Computed values

According to r²SCAN+rVV10, TlPuH2Cl8 in P-1 has a magnetic moment of 0.2 μB/atom.
According to r²SCAN+U, PtPd2CuO6 in Cmmm has a magnetic moment of 0.1 μB/atom.